First-principles data

- Ga2MgGeN4 (I-4), (001) biaxial strain, ε = +0.75%: PET-OMat-S (machine-learned potential) (remark: without LO-TO splitting) highest optical phonon frequency at Γ 658 cm^-1
- B2 FeCo (Pm-3m), at 6 gigapascals: MEAM (force field) (remark: without LO-TO splitting) highest optical phonon frequency at Γ 301 cm^-1
- L12 Pd3La (Pm-3m): MACE-MPA-0 (machine-learned potential) (remark: without LO-TO splitting) highest optical phonon frequency at Γ 128 cm^-1
- Mg2Ni3Pd3N2 (P4mm): MACE-MPA-0 (machine-learned potential) (remark: doubtful: it relaxed to a cell whose proportions differ from the given one's by over 8%; without LO-TO splitting) highest optical phonon frequency at Γ 597 cm^-1
- NbNa3Se4 (I-43m): PBE (remark: without LO-TO splitting) highest optical phonon frequency at Γ 289 cm^-1
- Pb2AsNbO6 (Amm2): MACE-MPA-0 (machine-learned potential) (remark: doubtful: it relaxed to a cell whose proportions differ from the given one's by over 8%; without LO-TO splitting) highest optical phonon frequency at Γ 710 cm^-1
- MoTaN2 (P3m1): PET-OMAD-S (machine-learned potential) (remark: without LO-TO splitting) highest optical phonon frequency at Γ 619 cm^-1
- BeCdNCl (P3m1): PET-OMAD-S (machine-learned potential) (remark: without LO-TO splitting) highest optical phonon frequency at Γ 1106 cm^-1
- lanthanum hexaboride (LaB6) (Pm-3m), at 2 gigapascals: r2SCAN (remark: without LO-TO splitting) highest optical phonon frequency at Γ 1288 cm^-1 [observed: LaB6 (Pm-3m) at ambient pressure: highest zone-centre phonon 1242 cm⁻¹ (A1g mode, Raman)]
- rock-salt lanthanum phosphide: PBE (remark: without LO-TO splitting) highest optical phonon frequency at Γ 157 cm^-1
- Al2PSb (P-4m2): PBEsol (remark: without LO-TO splitting) highest optical phonon frequency at Γ 385 cm^-1
- Sn2CuAu (R3): PET-OMAD-S (machine-learned potential) (remark: without LO-TO splitting) highest optical phonon frequency at Γ 213 cm^-1
- AuSrAs (P63/mmc), (10-10) biaxial strain, ε = -1.5%: vdW-DF-C09 (remark: without LO-TO splitting) highest optical phonon frequency at Γ 184 cm^-1
- HfGeSi2O8 (I-4): SevenNet-0 (machine-learned potential) (remark: without LO-TO splitting) highest optical phonon frequency at Γ 890 cm^-1
- NbHf4 (P-3m1): PET-OMat-S (machine-learned potential) (remark: without LO-TO splitting) highest optical phonon frequency at Γ 186 cm^-1
- Al4PAs3 (Pmm2), (001) biaxial strain, ε = +3%: PBEsol (remark: without LO-TO splitting) highest optical phonon frequency at Γ 398 cm^-1